DFT results

Cu₂ZrCa in P4/mmm, neutral Cu-on-Zr antisite defect, 32-atom supercell by r2SCAN → density of states within about 0.4 eV of the Fermi energy 0.736 states/eV per atom